1. trigonal GeAsTe3 [No. 162]: r2SCAN and r2SCAN+rVV10 ion-clamped dielectric constant 19.7, ε0 − ε∞ 50.4, n 4.44, birefringence Δn 1.442, below-gap reflectance 0.400, electronic dipole polarizability 31.3 Å³ per formula unit
2. triclinic Cu3Nb2O8 [No. 2]: r2SCAN percentage lattice strain Δa/a at 1% volume dilatation 0.22, Δb/b (%) per 1% ΔV/V 0.07, percent expansion of the c axis for 1% volume expansion 0.50
3. trigonal LaRhTeO6 [No. 163], hole transport: HSE06+SOC (remark: The holes are so heavy that they may hop rather than move in bands, which the calculation assumes) Seebeck coefficient (1e+18 cm⁻³ doping, 900 K) 890 μV K⁻¹, Seebeck coefficient (1e+19 cm⁻³ doping, 900 K) 691 μV K⁻¹, Seebeck coefficient (1e+20 cm⁻³ doping, 900 K) 493 μV K⁻¹, Seebeck coefficient (1e+21 cm⁻³ doping, 900 K) 294 μV K⁻¹
4. triclinic C8H8CaO8 [No. 2]: r2SCAN+rVV10 minimum H–O interatomic distance 0.97 Å, minimum H–C interatomic distance 1.08 Å, minimum C–O interatomic distance 1.25 Å, distance between nearest carbon atoms 1.39 Å, minimum Ca–O interatomic distance 2.34 Å
5. rhombohedral CaMn2SnO6 [No. 146], temp. 600 K: r2SCAN+U κL,a 4.0 W/m·K, lattice thermal conductivity along the b axis 4.0 W/m·K, phonon thermal conductivity parallel to c 2.9 W/m·K
6. rhombohedral Ba2MnTiO6 [No. 166], temp. 600 K: r2SCAN+U heat-carrier mean free path (median) 21 nm, median group velocity vg of the heat carriers 3.1 km/s, thermal-conductivity-weighted median phonon lifetime 6.5 ps
7. CaSn2O5 [P-1]: r2SCAN minimum Sn–O interatomic distance 1.99 Å, minimum Ca–O interatomic distance 2.20 Å
8. Y2Cu2O2SeS [P4mm]: r2SCAN (remark: signs depend on the cell's orientation) SHG tensor component d33 -1.19 pm/V, SHG tensor component d31 -0.68 pm/V
9. Y3Zn11 [Immm]: r2SCAN maximum phonon frequency 240 cm-1, phonon band center 136 cm-1, Debye temperature from the first moment of the phonon density of states 262 K, width of the largest phonon bandgap 0 cm-1, ZPVE 25.4 meV/atom, specific heat capacity at constant volume cV (T = 298 K) 0.340 kJ/(kg K)
10. cubic BaAuGa [No. 198]: r2SCAN (remark: without LO-TO splitting) highest Γ-point phonon frequency 199 cm-1
11. monoclinic Ba2CaCuCr2F14 [No. 15]: r2SCAN+U formation energy per atom -3.46 eV/atom
12. triclinic GeV2O6 [No. 2]: r2SCAN+U (remark: without LO-TO splitting) highest Γ-point phonon frequency 843 cm-1
13. monoclinic Ca2Ti2SnO8 [No. 12], hole transport: HSE06+SOC Seebeck coefficient (1e+18 cm⁻³ doping, 600 K) 829 μV K⁻¹, Seebeck coefficient (1e+19 cm⁻³ doping, 600 K) 631 μV K⁻¹, Seebeck coefficient (1e+20 cm⁻³ doping, 600 K) 433 μV K⁻¹, Seebeck coefficient (1e+21 cm⁻³ doping, 600 K) 239 μV K⁻¹
14. orthorhombic Ba6Mn5O16 [No. 64]: r2SCAN+U and HSE06 ion-clamped dielectric constant 4.63, ε0 − ε∞ 14.1, n 2.15, birefringence Δn 0.177, below-gap reflectance 0.134, electronic dipole polarizability 49.4 Å³ per formula unit
15. Cu3TaTe4 [P-43m]: r2SCAN powder SHG coefficient 22.9 pm/V, maximum SHG coefficient d for parallel pump and harmonic polarizations 31.3 pm/V, n 2.974, Miller's delta 0.047 pm/V
16. orthorhombic Mn2SiSe4 [No. 62], temp. 600 K: r2SCAN ω at 50% κph accumulation 39 cm-1, ω at 90% κph accumulation 108 cm-1